Computed values

We ran r²SCAN ΔSCF on r²SCAN+rVV10 geometries on a surface Cu atom (bonded to H and 7 Cu; 0.1 Å above the adsorbate-free surface's top heavy atom; one of 2 alike) beside the adsorbed product of the step NH3 → NH2* + H* (NH3 dissociates at a bond to H) on clean (110) surface of copper (adsorption density 0.93 nm⁻²) (remark: the product may have lower forms) and found that its Cu 2p3/2 BE (vs. EF, one-point calibration to experiment) is 932.57 eV, its Cu 2p3/2 CLS relative to the substrate component is -0.23 eV, its Cu 2p3/2 BE shift from the substrate line (initial-state part only) is -0.33 eV and its final-state contribution to the Cu 2p3/2 core-level shift relative to the substrate peak is 0.10 eV.